First-principles data

We ran PBEsol on HSE06 geometries on a phosphorus-on-carbon substitution complexed with a vanadium-on-silicon substitution in 4H-silicon carbide (4H polytype, charge 0, spin 1, on the quasi-cubic site of C and the quasi-cubic site of Si, about C3v symmetry, nucleus: Si with 4 C at 1.84 to 1.93 Å, 2.69 Å from the atom with the most spin, mean of 3 alike) (remark: the isotropic part lacks core polarization) and found that its isotropic ²⁹Si hyperfine coupling a is -18.4 MHz and its axial ²⁹Si hyperfine coupling b (A∥ = a + 2b) is -0.56 MHz.
We ran DFT-HSE06 on a substitutional selenium dopant complexed with a nickel interstitial defect (Se_Si–Niᵢ) in diamond cubic silicon in Fd-3m (charge +1, spin 1/2, about Cs symmetry, nucleus: Si with 4 Si at 2.35 to 2.36 Å, 5.8 Å from the atom with the most spin, mean of 2 alike) (remark: probably depends on the cell's size; the isotropic part lacks core polarization) and found that its isotropic ²⁹Si hyperfine coupling a is -16.0 MHz and its axial ²⁹Si hyperfine coupling b (A∥ = a + 2b) is -0.48 MHz.
When Ge on Hf's site in HfSiO4 in I41/amd (charge +1, spin 1/2, about C1 symmetry, nucleus: Si with 4 O at 1.57 to 1.67 Å, 1.67 Å from the atom with the most spin) is calculated with r²SCAN on HSE06 geometries (remark: the isotropic part lacks core polarization), the isotropic ²⁹Si hyperfine coupling a is 27.4 MHz and the axial ²⁹Si hyperfine coupling b (A∥ = a + 2b) is -0.40 MHz.
We ran DD-PBE0 on HSE06 geometries on a phosphorus-on-germanium substitution complexed with a phosphorus-on-silicon substitution (PGe–PSi) in zinc blende Si₀.₅Ge₀.₅ (an ordered alloy, charge +1, spin 1/2, about C3v symmetry, nucleus: Si with 4 Ge at 2.40 Å, 7.95 Å from the atom with the most spin, mean of 3 alike) (remark: the isotropic part lacks core polarization) and found that its isotropic ²⁹Si hyperfine coupling a is -20.2 MHz and its axial ²⁹Si hyperfine coupling b (A∥ = a + 2b) is -1.40 MHz.